{"compound": "gas-phase dissociative ionization e⁻ + PtMe3(OH) → PtMe3⁺ + OH + 2 e⁻", "method": "CCSD(T)//ωB97X-D3(BJ)", "remark": "not checked against measurements", "thermochemical threshold energy at 0 K [eV]": 9.69}
{"compound": "gas-phase reaction In(OiPr) → In(OH) + propene", "method": "PBE0-D3(BJ)", "remark": "not checked against measurements", "reaction enthalpy at 298 K [kJ/mol]": 67.8, "reaction entropy at 298 K and 1 bar [J/(mol K)]": 161}
{"compound": "electron-impact cracking of GaClBr gas to GaBr⁺ + Cl + 2e⁻", "method": "r2SCAN-D4//ωB97X-D3(BJ)", "remark": "not checked against measurements", "thermochemical threshold energy at 0 K [eV]": 11.84}
{"compound": "4H-carborundum", "system": "F_i defect, 4H polytype, charge +1, Cs symmetry, atom: the defect's F, with 1 C and 1 Si as neighbours", "method": "PBEsol at r2SCAN's lattice", "single-atom (Einstein) wavenumber (stiffest axis, with all other atoms held) [cm-1]": 720}
{"compound": "reduced-density amorphous InGaZnO4 (ρ = 5.53 g cm⁻³)", "system": "Ga atom (neighbours O at 1.77, 1.77 and 1.80 Å; nearest metal In at 3.17 Å; 2.23 Å from the defect) at an O vacancy (charge +2; the missing O was bonded to 2 In, 1 Ga and 1 Zn; nearest metals Ga at 2.2 Å, In at 2.3 Å, In at 2.6 Å, Zn at 3.7 Å and Zn at 3.7 Å)", "method": "LAK on r2SCAN geometries", "remark": "such values missed their lab check; a learned potential made the glass; includes a lasting rearrangement of the glass", "quadrupole coupling C_Q of ⁷¹Ga [MHz]": 64.5, "field-gradient asymmetry η": 0.10}
{"compound": "the gas-phase dissociative electron attachment e⁻ + AlMe2Br → AlMeBr + CH3⁻", "method": "PBE0-D3(BJ)//ωB97X-D3(BJ)", "remark": "not checked against measurements", "thermochemical threshold energy at 0 K [eV]": 3.44}
{"compound": "pair of neutral H and O atoms in vacuum", "system": "head-on approach along the lowest potential curve found, at the stated c.m. energy", "method": "scalar-relativistic r2SCAN", "remark": "not checked against measurements", "distance of closest approach (at 1000 eV) [Å]": 0.0765}
{"compound": "the gas-phase reaction LaCp2(OSiMe3) → LaCp2 + OSiMe3", "method": "PBE0-D3(BJ)", "La-O distance to the leaving ligand in the reactant [Å]": 2.158, "total Wiberg-Mayer bond order to the leaving ligand": 0.97, "relaxed force constant of the bond that breaks [N/m]": 217, "Bader charge on the leaving ligand in the reactant [e]": -0.73, "electronic dissociation energy to unrelaxed fragments [kJ/mol]": 542}
{"compound": "HI(ads) → H(ads) + I(ads) on δ-Ni2Si(100) (Ni-terminated, cell axes b < a < c)", "method": "rev-vdW-DF2", "remark": "this method missed its lab check; the saddle is mainly another motion than the bond's breaking", "activation barrier from the adsorbed reactant [eV]": 0.04, "energy of the transition state relative to the gas-phase reactant [eV]": -0.73}
{"compound": "the reaction Al(iPr-amd)(CH3)2* → Al(CH3)2* + iPr-amd* on Al-terminated θ-CuAl2(001)", "system": "iPr-amd: N,N'-diisopropylacetamidinate", "method": "RPBE//rev-vdW-DF2", "remark": "the reactant is unbound in this method, so this means little; the top lies below the separated reactants or products", "activation barrier from the adsorbed reactant [eV]": -0.19}
{"compound": "elementary step C5H6* → C5H5* + H* on the Al/Ir-terminated (110) surface of IrAl", "method": "rev-vdW-DF2", "remark": "not checked against measurements", "reaction energy (each species adsorbed separately) [eV]": 0.18}
{"compound": "monoclinic hafnium(IV) oxide", "space_group": "#14", "system": "Na_Hf defect, total magnetic moment 0 μB for q = -1 and 1 μB for q = -2", "method": "HSE06", "remark": "one charge is never the lowest (negative U); the carrier changes its orbital on the way; one vibration describes it poorly; from an extrapolated curve; such barriers missed their lab check, and real ones can be far lower", "classical capture barrier from the configuration-coordinate curves (electron capture at charge -1) [eV]": 0.06, "Marcus capture barrier (electron capture at charge -1) [eV]": 0.00}
{"compound": "AlN(10-10), with one F on each top Al and one H on each top N", "system": "etch step *AlF + *N + HF(g) + H2O(g) → *AlF-F + *N-H + H2O(g) (HF splitting its H-F bond over AlF and N, with H2O as the proton's relay), 0.93 nm² cell", "method": "r2SCAN+rVV10", "remark": "not checked against measurements; a better way to the gas may need less", "desorption energy of the gaseous product [eV]": 0.73}
{"compound": "H-terminated Si(100)-(2×1) (one H per dimer atom)", "system": "band of the Si-H stretch of SiH bonded to three Si (2 modes per cell) at the reacting site after the step Si-H* + Hf(NEtMe)4 → Si-Hf(NEtMe)3* + HNEtMe, lateral cell size 1.2 nm²", "method": "rev-vdW-DF2", "remark": "the product may have lower forms", "mean length of the stretching bonds [Å]": 1.509}
{"compound": "NH2/NH-terminated amorphous Si3N4 (4.3 NH2/nm², 4.3 NH/nm²)", "system": "reaction Mo(CO)6 → MoC6O6(NH2)* (in which the surface's Si-N bond parts, with what it took from the surface in brackets) at a full inhibitor layer of butanoic acid (bound by nPrCOOH + NH2* → C4H7O2* + NH3; 4.3 per nm²), lateral cell area 1.16 nm², under 10 Pa of gas", "method": "transition-state theory on rev-vdW-DF2//r2SCAN+rVV10", "remark": "not checked against measurements; an unconfirmed saddle; its edge-sharing tetrahedra may be unusually reactive; one patch of a glass that a learned potential made; the slab has a lower form; with estimated vibrations", "log10 of the rate constant of the reaction from the adsorbed state in s⁻¹ (250 °C)": -10.7}
{"compound": "Ru", "space_group": "P63/mmc", "system": "Br on Ru's site", "method": "r²SCAN", "relaxation volume (216-site supercell) [Å³]": 5.7, "distance from the defect atom to the nearest Ru atom [Å]": 2.56, "displacement of the Br defect atom from the center of its site [Å]": 0.20, "Bader charge of the Br defect atom [e]": -0.29}
{"compound": "solid Cu(C9H27Si4)(C5H8N2) (C9H27Si4 has SMILES C[Si](C)(C)[Si-]([Si](C)(C)C)[Si](C)(C)C, C5H8N2 has SMILES Cn1[c-][n+](C)cc1)", "system": "molecular solid crystallizing in C2/c, primitive cell containing 4 formula units", "method": "rev-vdW-DF2", "mean Cu-C bond length [Å]": 1.916, "mean Cu-Si bond length [Å]": 2.265, "shortest intermolecular C-H contact [Å]": 2.74, "shortest intermolecular N-H contact [Å]": 2.63, "shortest intermolecular H-H contact [Å]": 2.27, "shortest intermolecular Cu-C contact [Å]": 3.73}
{"compound": "the reaction Ti(CH3CH(CH3)OH)(NH)* → Ti(NH)* + CH3CH(CH3)OH* on N/Ti-terminated TiN(100)", "method": "harmonic transition-state theory on optB88-vdW//rev-vdW-DF2", "remark": "the same calculation in rev-vdW-DF2 missed its lab check on barriers", "log10 of the forward rate constant in s⁻¹ (200 °C)": 3.6, "log10 of the forward rate constant in s⁻¹ (300 °C)": 5.3, "log10 of the forward rate constant in s⁻¹ (400 °C)": 6.5, "log10 of the backward rate constant in s⁻¹ (300 °C, per site at unit coverages)": 10.8}
{"compound": "amorphous 5:1:6 indium-gallium-zinc oxide", "system": "In atom (neighbours O at 2.08, 2.13, 2.18, 2.26, 2.28 and 2.44 Å; nearest metal In at 3.17 Å; 1.74 Å from the defect) at an O vacancy (charge +2; the missing O was bonded to 4 In; nearest metals In at 1.7 Å, In at 2.1 Å, In at 2.3 Å, In at 2.5 Å and Zn at 3.2 Å)", "method": "HSE06 on r2SCAN geometries", "remark": "such values missed their lab check, which had only other elements; a learned potential made the glass; includes a lasting rearrangement of the glass; the sign means little, as η is near 1", "quadrupole coupling C_Q of ¹¹⁵In [MHz]": -262, "field-gradient asymmetry η": 0.95}
{"compound": "F on O's site in amorphous In-Ga-Zn oxide (In:Ga:Zn = 4:2:3)", "system": "at an O site originally bonded to Zn at 1.92 Å, Zn at 1.99 Å, Zn at 2.00 Å, In at 2.17 Å, Fermi level at the conduction band minimum, against ½F2 and ½O2", "method": "HSE06 (relaxed in HSE06)", "remark": "a learned potential made the glass; not checked against measurements; one site in one model; the glass itself moved as HSE06 relaxed it", "formation energy (charge +1) [eV]": -0.65}
{"compound": "monoclinic ZrO2", "space_group": "P21/c", "system": "vacancy of O next to a vacancy of O, charge -1, spin 1/2, on the O site with 4 Zr at a mean 2.21 Å and the O site with 4 Zr at a mean 2.21 Å, about Ci symmetry, nucleus: Zr with 5 O at 2.06 to 2.26 Å, with the most spin, mean of 2 alike", "method": "HSE06", "remark": "hardly checked against measurements for such a metal; much of the isotropic part may be the PAW potential's error; the isotropic part is numerically unsure by about 3 MHz; the orbital term is left out, and may be large; the isotropic part lacks core polarization", "isotropic ⁹¹Zr hyperfine coupling a [MHz]": 3.29}
{"compound": "the reaction NiCp2* + O* → Ni(cyclo[CCHCHCHCH])(Cp)* + OH* on Ni(111)", "method": "optB88-vdW//rev-vdW-DF2", "remark": "the same calculation in rev-vdW-DF2 missed its lab check", "activation barrier from the separately adsorbed reactants [eV]": 1.17}
{"compound": "polar orthorhombic (Pca21) HfO2 with La on 6.25% of the cation sites and compensating vacancies on 1.56% of the O sites", "system": "(001) film at -3% biaxial strain, one quasi-random Hf30La2O63 cell", "method": "r2SCAN+rVV10", "remark": "not checked against measurements", "mean static permittivity (at fixed strain)": 20.6, "static permittivity normal to the film (at fixed strain)": 23.0, "mean optical permittivity": 4.75, "static permittivity along the long axis a (at fixed strain)": 18.1, "static permittivity along b (at fixed strain)": 20.6, "static permittivity along the polar axis c (at fixed strain)": 23.0}
{"compound": "LuNiSi2", "space_group": "Cmcm", "system": "r2SCAN structure, axes a < c < b", "method": "PBEsol", "product ρλ of resistivity and mean free path (constant mean free path, along a) [×10⁻¹⁶ Ω m²]": 12.3, "product ρλ of resistivity and mean free path (constant mean free path, along b) [×10⁻¹⁶ Ω m²]": 18.0, "product ρλ of resistivity and mean free path (constant mean free path, along c) [×10⁻¹⁶ Ω m²]": 12.2, "product ρλ of resistivity and mean free path (constant mean free path, from the conductivity's mean over directions) [×10⁻¹⁶ Ω m²]": 13.7}
{"compound": "elementary step Mo(CH2CHCHCH2)3* + * → Mo(CH2CHCHCH2)2* + CH2CHCHCH2* on Mo(110)", "method": "harmonic transition-state theory on rev-vdW-DF2", "remark": "this method missed its lab check on barriers; the barrier may be far too high, as the path may not begin at the reactant's lowest pose; no saddle, as the path falls straight to the products", "log10 of the forward rate constant in s⁻¹ (200 °C)": 2.4, "log10 of the forward rate constant in s⁻¹ (300 °C)": 4.0, "log10 of the forward rate constant in s⁻¹ (400 °C)": 5.2, "log10 of the backward rate constant in s⁻¹ (300 °C, per site at unit coverages)": -3.9, "log10 of the reaction probability per collision from the gas (300 °C)": 0.0}
{"compound": "B3 aluminium arsenide", "system": "H_i defect, charge -1, atom: Al with 1 H at 1.86 Å and 4 As at 2.44 to 2.70 Å, 1.9 Å from the defect", "method": "r²SCAN", "Bader charge of Al (ground state) [e]": 2.04, "change in the Bader charge of Al (from the perfect crystal) [e]": 0.05}
{"compound": "tetragonal (P42/nmc) phase of Hf0.5Zr0.5O2 doped with Er on 6.25% of cation sites, with 1.56% of the O sites vacant for charge compensation", "system": "on a (001) polar-phase template at +2% epitaxial strain, in its own energetically favored orientation, one Hf15Zr15Er2O63 quasirandom configuration", "method": "r2SCAN+rVV10", "remark": "the tetragonal cell is distorted, and is tetragonal only on average", "effective coordination number of Er": 6.7, "mean bond length of Er [Å]": 2.263, "effective coordination number of Hf": 6.4, "mean bond length of Hf [Å]": 2.115, "effective coordination number of Zr": 6.4, "mean bond length of Zr [Å]": 2.129}
{"compound": "clean Ge(001)-2x1", "system": "reaction As (adatom) + Ge (top layer) → As (top layer) + Ge (adatom) (an adatom's exchange into the top layer), 2.56 nm² slab cell", "method": "RPBE//r2SCAN+rVV10", "remark": "not checked against measurements", "activation barrier [eV]": 0.89, "reverse barrier [eV]": 0.98}
{"compound": "bare Cu(111)", "system": "tetrakis(dimethylamido)hafnium adsorbed on a full inhibitor layer of iodoethane (bound by EtI → C2H5* + I*; 2.7 per nm²), 1.48 nm² cell", "method": "rev-vdW-DF2//r2SCAN+rVV10", "remark": "not checked against measurements", "molecular adsorption energy (negative if bound) [eV]": -0.63}
{"compound": "W native oxide, modeled as a-WO3 with 4.1 OH/nm²", "system": "reaction O-H* + MoO2Cl2 → O-MoO2Cl* + HCl at a full inhibitor layer of acetic acid (bound by AcOH + OH* → C2H3O2* + H2O; 3.4 per nm²), lateral cell area 1.46 nm², under 10 Pa of gas", "method": "transition-state theory on r2SCAN+rVV10", "remark": "not checked against measurements; an unconfirmed saddle; one patch of a glass that a learned potential made; with estimated vibrations", "Arrhenius activation energy of the reaction from the adsorbed state (400 °C) [eV]": 1.45, "log10 of the prefactor of the reaction from the adsorbed state in s⁻¹ (400 °C)": 13.2, "log10 of the rate constant of the reaction from the adsorbed state in s⁻¹ (400 °C)": 2.4, "log10 of the reverse rate constant in s⁻¹ (400 °C)": 8.5, "log10 of the reaction probability per collision (400 °C)": -9.2}
{"compound": "aqueous SiF3-OSiH3 + H2SO4 reaction (Si–O cleavage, SiO2 cluster model)", "system": "microsolvated by 3 additional H2O, c(preassociated etchant) = 1 mol/L, associative path", "method": "ωB97M-V/SMD//B3LYP-D4", "remark": "this method missed its lab check; in ωB97M-V/SMD it lies below a neighboring minimum, so is no barrier from that side", "Gibbs energy of the first transition state relative to the separated reactants (Si-O forms, 25 °C) [kJ/mol]": 37.3, "Gibbs energy of the second transition state relative to the separated reactants (H transfer, 25 °C) [kJ/mol]": 59.8}
{"compound": "Re3As7", "space_group": "Im-3m", "system": "r2SCAN structure", "method": "r2SCAN + spin-orbit coupling", "ballistic conductance per area (across the (001) plane) [×10¹⁵ S/m²]": 0.116, "ballistic conductance per area (across the (110) plane) [×10¹⁵ S/m²]": 0.113, "ballistic conductance per area (across the (111) plane) [×10¹⁵ S/m²]": 0.113}